When TiMo2Si3Ge3 [C2] (+1.2% uniaxial strain along [010]) is calculated with GGA-PBEsol, the N(E) within ~0.2 eV of EF is 0.398 states/eV per atom, the strain energy is 1.943 meV per atom and the σ (uniaxial, tension positive) is 3.560 GPa. We ran DFT-LDA on MnMgSe2 [P-4m2] (+1% (001) biaxial strain) and found that its net spin moment is 1.25 μ_B/atom. When AuNa4I5 [R-3m] is calculated with SevenNet-0 (machine-learned potential), the formation energy from the elements is -1.08 eV atom⁻¹. We ran r2SCAN meta-GGA on MgPd4Zn2Ga [Cmmm] (at 8 GPa) and found that its cell volume per atom is 13.8 Å³/atom.